Calculated properties

formula & symmetry & case & method & remark & result \\
\hline
RbKCu2H4 & F-43m & - & DFT-LDA & doubtful: the cell's symmetry or starting geometry may have kept it from a lower structure & compression modulus 54 GPa \\
HBiSe2O6 & No. 36 & - & r²SCAN+D3(BJ) & without LO-TO splitting & top zone-centre optical mode 3715 cm⁻¹ \\
Al$_{2}$Ni & I4/mmm & Si substituting for Al (10-fold site), 1 in every 20 substituted & BEEF-vdW & doubtful: it includes the strain energy of another functional's geometry & substitution energy E$_{sub}$ 0.05 eV \\
ilmenite NiTiO3 & R-3 & Bi substituting for Ti, 25% Bi & DFT (PBEsol) & not the ground state & net μ$_{spin}$ per cell 7 Bohr magnetons; maximum local spin moment 1.507 Bohr magnetons \\
CoV & Pm$\bar{3}$m & (110) facet, t$_{film}$ = 10.1 Å & N12 & doubtful: it includes the strain energy of another functional's geometry & E$_{surf}$ 2.49 J/m^2 \\
C$_{2}$HfN$_{2}$Nb$_{3}$ & Cm & (010) facet, t$_{film}$ = 6.1 Å & optB88-vdW & doubtful: it includes the strain energy of another functional's geometry & E$_{surf}$ 3.12 J/m^2 \\
GeO$_{4}$V & I4$_{1}$md & - & DFT (PBEsol) & - & volume per atom 9.6 Å³ per atom \\
KY2MnO5 & No. 71 & - & HSE06 hybrid DFT & - & volume per atom 13.4 Å³ per atom \\
Au6Ag & P4/mmm & Zn substituting for Ag, 1 in 4 & SevenNet-l3i5 (machine-learned potential) & - & substitution energy E$_{sub}$ -0.55 eV \\
NiCuTe & P4/nmm & - & r²SCAN+rVV10 & - & average DOS within approximately ±0.2 eV of the Fermi level 0.462 states/eV per atom \\
Co$_{4}$RhRu$_{3}$ & Pmm2 & - & MACE-MPA-0 (machine-learned potential) & - & compression modulus 237 GPa \\
C$_{2}$HfS$_{2}$Sc$_{3}$ & P3m1 & (11$\bar{2}$0) facet, t$_{film}$ = 5.1 Å & r2SCAN meta-GGA & - & average nearest-neighbor distance 2.270 Å; separation of the film's two opposite outermost atomic planes 4.085 Å; smallest interatomic separation 2.131 Å \\